Simulation summary

Crystal & System & Theory & Remark & Stable charge with the Fermi level at the VBM of amorphous Si3N4 [e] & Stable charge with the Fermi level at the CBM of amorphous Si3N4 [e] \\
\hline
N vacancy near the interface of SiO2 on Si3N4 (model 2) & d = 2.2 Å from interface 2 into a-Si$_3$N$_4$, local coordination 3 × Si & HSE06 & one site in one model; shallow levels aren't counted; the defect moves or rebonds away from this site & 3 & -3 \\
interstitial hydrogen near the interface between amorphous Al$_2$O$_3$ and the underlying amorphous Si$_3$N$_4$ & 4.6 Å from interface 1 in a-Al$_2$O$_3$, bonded to 1 O for q = +1 and to 1 Al for q = -1 & TASK & one site in one model; shallow levels aren't counted; its depth differs with its charge & 1 & -1 \\